DFT results

hexagonal close-packed Os was studied in SG4 (remark: doubtful), where its density of states within about 0.4 eV of the Fermi energy equals 0.562 states/eV per atom.

Within DFT-PBEsol, NbNiGe [P4/nmm] is found to have a density of states within about 0.4 eV of the Fermi energy of 0.729 states/eV per atom and a highest zone-center phonon frequency of the computed cell of 310.1 cm-1.

Within DFT-HSE06, Zr2CB [P4mm] is found to have a density of states within about 0.4 eV of the Fermi energy of 0.310 states/eV per atom.

Within DFT-r2SCAN, CaHfBi2 [C2/m] is found to have a density of states within about 0.4 eV of the Fermi energy of 0.221 states/eV per atom and a highest zone-center phonon frequency of the computed cell of 177.0 cm-1.

Within optB88-vdW, MoWIrCu [F222] is found to have a density of states within about 0.4 eV of the Fermi energy of 0.964 states/eV per atom.

W3S8O [Cmmm] was studied in r2SCAN+SOC, where its density of states within about 0.4 eV of the Fermi energy equals 0.480 states/eV per atom.

Within MS-B86bl, CrMoNi8 [P4/m] is found to have a density of states within about 0.4 eV of the Fermi energy of 1.187 states/eV per atom.

Within optPBE-vdW, In4BiN3 [P-43m] is found to have a density of states within about 0.4 eV of the Fermi energy of 0.477 states/eV per atom and a formation energy referenced to the F-43m phases of InN and InBi of 368.2 meV atom⁻¹.

Within rMS-RPBEl, Ge5C [P21] is found to have a density of states within about 0.4 eV of the Fermi energy of 0.324 states/eV per atom.

ordered Hf0.75Ti0.25Zn [Im-3m] was studied in DFT-HSE06, where its density of states within about 0.4 eV of the Fermi energy equals 0.336 states/eV per atom and its highest zone-center phonon frequency of the computed cell equals 249.1 cm-1.

TiSn3S6Te2 [P3m1] (uniaxially strained by -1.5% along [11-20]) was studied in HSE06+D3(BJ), where its density of states within about 0.4 eV of the Fermi energy equals 0.155 states/eV per atom, its elastic strain energy equals 1.564 meV atom⁻¹ and its tension-positive uniaxial stress equals -1.665 GPa.

Ta3AlC2 [P63/mmc] (+1% uniaxial strain along [1-100]) was studied in DFT-PBEsol, where its density of states within about 0.4 eV of the Fermi energy equals 0.208 states/eV per atom, its elastic strain energy equals 1.514 meV atom⁻¹ and its tension-positive uniaxial stress equals 3.824 GPa.